{"compound": "an adatom of H on free-standing monolayer WSe2 (2H) under 2% biaxial compression", "method": "rev-vdW-DF2", "remark": "the same atoms are lower as another defect; not checked against measurements", "formation energy when neutral (from H2 gas) [eV]": 1.95}